First-principles data

r2SCAN+rVV10 on rescaled r2SCAN geometries run on hexagonal TaN (tantalum nitride) (P-62m, hexagonal), migration of the phosphorus interstitial, stable configuration: substitutional P on the N sublattice plus the ejected N atom (remark: not checked against measurements; the small cell strains the interstitial, raising its energy; the small cell strains the saddle, raising its energy; a lower path may have been missed) finished: activation energy for migration along [001] neglecting zero-point energy = 4.82 eV, diffusion barrier along [001] with r2SCAN zero-point correction = 4.80 eV
r2SCAN+rVV10 on rescaled r2SCAN geometries run on tetragonal IrO2 (iridium oxide) (P42/mnm, tetragonal), migration of the boron interstitial (remark: not checked against measurements) finished: activation energy for migration along [001] neglecting zero-point energy = 1.56 eV, diffusion barrier along [001] with r2SCAN zero-point correction = 1.52 eV
RPBE on rescaled r2SCAN geometries run on TaSi2 (P6222), C migration by the interstitial mechanism (remark: not checked against measurements) finished: activation energy for migration along [001] neglecting zero-point energy = 0.72 eV, diffusion barrier along [001] with r2SCAN zero-point correction = 0.68 eV